First-principles data

Within DFT (PBE), orthorhombic BaNbO2N (Pmc2_1, #26) is found to have a magnetic moment of 0.0 μ_B/atom.

tetragonal ScVH4 (I4_1/amd, #141) was studied in r2SCAN meta-GGA, where its magnetic moment equals 0.3 μ_B/atom.

hexagonal rubidium niobate (RbNbO3) (P6_3/mmc, #194) was studied in r2SCAN meta-GGA, where its magnetic moment equals 0.0 μ_B/atom.

Within DFT (PBE), hexagonal Ho3Pt2Al3Si (P-62m, #189) (remark: 4f moments left out) is found to have a magnetic moment of 0.0 μ_B/atom.

CoNiPt2 (P4/mmm) was studied in r2SCAN meta-GGA, where its magnetic moment equals 1.0 μ_B/atom.

orthorhombic Hf4Mn5Fe3 (Amm2, #38) was studied in r2SCAN meta-GGA (remark: the magnetic order is undecided), where its magnetic moment equals 0.9 μ_B/atom.

Within r²SCAN+rVV10, monoclinic W2Mo3Te6Cl6 (Cm, #8) is found to have a magnetic moment of 0.0 μ_B/atom.

tetragonal ytterbium nickel borocarbide (YbNi2B2C) (I4/mmm, #139) was studied in r2SCAN meta-GGA, where its magnetic moment equals 0.0 μ_B/atom.

Within r²SCAN+rVV10, monoclinic CsNaBe2O3 (Cm, #8) is found to have a magnetic moment of 0.0 μ_B/atom.

Within DFT (PBE), rhombohedral Ti2ON (R-3m, #166) is found to have a magnetic moment of 0.0 μ_B/atom.

Li3Sb5O13 (R3) was studied in r2SCAN meta-GGA, where its magnetic moment equals 0.0 μ_B/atom.

rhombohedral EuMg2SbO6 (R3, #146) was studied in r2SCAN meta-GGA, where its magnetic moment equals 0.6 μ_B/atom.